Crystal & Case & Method & Remark & Result \\
\hline
CF adsorbed on bare Ru(0001) & coverage 0.99 per nm², intact & vdW-DF2 & - & d$_{min}$(C_ads-Ru_surf) 2.05 Å \\
V/1H-MoS$_{2}$ monolayer with one upper-face S monovacancy (one V atom, no substrate) & - & r²SCAN+rVV10 & not checked against measurements & permeation barrier through the sheet from the upper side, relative to the adsorption site where the atom lands 3.45 eV; E$_{a}$ for penetration of the sheet from below, from the landing site 2.06 eV \\
Cu_3 supported on non-terminated Ge(100) with a p(2×2) buckled-dimer structure & unreacted with the surface & PBEsol & the same calculation in r2SCAN+rVV10 missed its lab check; may include a change of the surface itself; an atom lies within the surface & energy of the heaped or upright form less the flat-lying form -0.59 eV \\
amorphous TiO$_{2}$ surface with an OH density of 4.1 nm⁻² & reaction [C6H6N]* + TiCl4 → Cl* + [C6H6N]TiCl3 at a full inhibitor layer of aniline (bound by aniline + OH* → C6H6N* + H2O; 2.7 per nm²), less one molecule per cell,, 1.46 nm² of surface per supercell & optB88-vdW//r²SCAN+rVV10 & not checked against measurements; one patch of a glass that a learned potential made & energy of the separated products relative to the separated reactants 0.05 eV \\